Computed values

r2SCAN gives kalsilite (KAlSiO4) in P6_3 (remark: signs depend on the cell's orientation) a d33 (SHG) of 0.34 pm/V and a d31 (SHG) of -0.21 pm/V.
r2SCAN predicts that yttrium oxytungstate (Y2WO6) in P2_12_12_1 (remark: signs depend on the cell's orientation) has a d14 (SHG) of -0.60 pm/V.
r2SCAN gives C8H4O4Sn in C2 (remark: signs depend on the cell's orientation) a d22 (SHG) of 3.03 pm/V, a d23 (SHG) of 2.48 pm/V, a d16 (SHG) of -1.25 pm/V and a d14 (SHG) of 1.04 pm/V.
r2SCAN gives Sr2GaAlS5 in Cmc21 (remark: signs depend on the cell's orientation) a d31 (SHG) of -5.42 pm/V, a d33 (SHG) of -2.62 pm/V and a d32 (SHG) of 0.70 pm/V.
r2SCAN gives MgZnS2 in Pna2_1 (remark: signs depend on the cell's orientation) a d33 (SHG) of 3.71 pm/V, a d31 (SHG) of -1.88 pm/V and a d32 (SHG) of -1.86 pm/V.
r2SCAN predicts that HgBeS2 in Pna2_1 (remark: signs depend on the cell's orientation) has a d33 (SHG) of -38.4 pm/V, a d32 (SHG) of 18.0 pm/V and a d31 (SHG) of 8.96 pm/V.
r2SCAN predicts that ZnIn2TeSe3 in P1 (remark: signs depend on the cell's orientation) has a d33 (SHG) of -4.40 pm/V, a d23 (SHG) of -4.15 pm/V, a d11 (SHG) of -1.82 pm/V and a d12 (SHG) of 0.30 pm/V.
r2SCAN gives SrSn3Se4 in Pm (remark: signs depend on the cell's orientation) a d11 (SHG) of 90.1 pm/V, a d12 (SHG) of 64.2 pm/V, a d13 (SHG) of 48.6 pm/V, a d32 (SHG) of 16.5 pm/V, a d33 (SHG) of -7.10 pm/V and a d31 (SHG) of -1.54 pm/V.
r2SCAN predicts that MgZn3S4 in I-42m (remark: signs depend on the cell's orientation) has a d14 (SHG) of -6.85 pm/V.
r2SCAN predicts that lead zirconate (PbZrO3) in Cm (remark: signs depend on the cell's orientation) has a d13 (SHG) of -2.62 pm/V, a d32 (SHG) of 2.53 pm/V, a d12 (SHG) of -2.32 pm/V, a d11 (SHG) of -1.18 pm/V, a d33 (SHG) of 1.17 pm/V and a d31 (SHG) of 0.92 pm/V.
r2SCAN gives KAg2AsO4 in I-42m (remark: signs depend on the cell's orientation) a d14 (SHG) of -6.65 pm/V.
r2SCAN predicts that Bi2OSe2 in Cmc2_1 (remark: signs depend on the cell's orientation) has a d33 (SHG) of 120 pm/V, a d31 (SHG) of -34.3 pm/V and a d32 (SHG) of -21.7 pm/V.
r2SCAN predicts that Sr2BiGaS5 in Cmc21 (remark: signs depend on the cell's orientation) has a d32 (SHG) of 6.66 pm/V, a d33 (SHG) of 3.82 pm/V and a d31 (SHG) of -2.87 pm/V.
r2SCAN gives Ba2CaSi4B2O14 in I-42m (remark: signs depend on the cell's orientation) a d14 (SHG) of -0.66 pm/V.
r2SCAN predicts that SrB5O7F3 in Cmc21 (remark: signs depend on the cell's orientation) has a d31 (SHG) of -1.06 pm/V, a d33 (SHG) of 0.85 pm/V and a d32 (SHG) of 0.35 pm/V.
r2SCAN gives Ag2GeSiS4 in Pmn2_1 (remark: signs depend on the cell's orientation) a d33 (SHG) of 19.1 pm/V, a d31 (SHG) of -15.0 pm/V and a d32 (SHG) of -6.32 pm/V.